{"compound": "LaBa₃O₄", "space_group": "C2/m", "method": "r2SCAN meta-GGA", "energy of formation [eV per atom]": -2.86}
{"compound": "Rb2PdTeS", "space_group": "Imm2", "method": "rev-vdW-DF2", "energy of formation [eV per atom]": -0.86}
{"compound": "Cs2AlTi2BO8", "space_group": "I-42d", "method": "r2SCAN meta-GGA", "energy of formation [eV per atom]": -2.93}
{"compound": "WB₂", "space_group": "Pmmn", "method": "r2SCAN meta-GGA", "energy of formation [eV per atom]": -0.36}